First-principles data

crystal, symmetry, system, functional, formation energy [eV/atom]
K3NaH4, "Pm-3m, cubic", -, r2SCAN, -0.25
Li5Tc3O13, "P63, hexagonal", -, r2SCAN, -1.77
Li2BaZnSbAs, C2/m, no spin, PBE, -0.70
CsAgCdSe2, Cmme, -, r2SCAN+rVV10, -0.84
L21 Fe2MnGe, -, -, r2SCAN, 0.01
copper(II) hexafluorozirconate (CuZrF6), "P-1, triclinic", -, r2SCAN+rVV10, -3.19
LiYS2, "P212121, orthorhombic", -, r2SCAN, -2.11
WOs5B2, "P-6m2, hexagonal", -, r2SCAN, -0.09
Cs3NiO2(O2)2, "P1, triclinic", -, r2SCAN+U, -1.11
ThPdAs, "P63/mmc, hexagonal", -, r2SCAN, -1.20
TlVF4, "P4/mbm, tetragonal", -, r2SCAN+U, -2.81
Si4O7BrCl, "C2/m, monoclinic", -, r2SCAN, -2.63
ScNi2In, "Fm-3m, cubic", -, r2SCAN, -0.46
N2S4O4, "P-1, triclinic", no spin, r2SCAN+D4, -0.29
Sr2MnRuO6, P4/mcc, -, r2SCAN, -2.32
Rb2K3Cu7P4, "P-3m1, trigonal", -, r2SCAN, -0.34
K2Ba2W3O12, "P1, triclinic", -, r2SCAN, -2.63
MnFeW2O8, "P2/c, monoclinic", -, r2SCAN+U, -2.15
BaCaTe2, P4/nmm, -, r2SCAN+rVV10, -1.96
Ca2Fe3O7, "P-1, triclinic", -, r2SCAN+U, -2.16
MgHfN2, "R-3m, rhombohedral", -, r2SCAN+rVV10, -1.73
BaNi3O6, "P-31m, trigonal", -, r2SCAN+rVV10, -1.54
MnNb2O7, C2/c, -, PBEsol, -2.36
potassium hafnium fluoride (K2HfF6), "Cmcm, orthorhombic", -, r2SCAN, -3.71
CsInTe2, "I-42d, tetragonal", -, r2SCAN, -0.89
TiRe, Pm-3m, -, PBE, -0.38
LaCo3, P63/mmc, -, r2SCAN, -0.04
CsClO4·H2O, "P21, monoclinic", -, r2SCAN+rVV10, -0.87
Ba2CaAl3Ge3, "P63/mmc, hexagonal", -, r2SCAN, -0.55
Ag2HgSnS4, I-4, -, PBE, -0.24
Y3AlO6, R-3, -, r2SCANh, -3.72
CsBaNb2S6, "Cm, monoclinic", -, PBEsol, -1.35